The recoil ejection of F from the surface of Si0.5Ge0.5(100)-(2×1), with one H on each dimer atom, then modified (added HF: 2.4 per nm²) (kick along the outward normal to the F atom, which has 1 F-Si bond to the surface and is outermost, 1.22 nm² cell at 0 K) was studied in r2SCAN (remark: Bader's method divides the host's own bonds unreliably), where its average Bader charge on the bonded Si neighbours prior to recoil equals 2.46 e.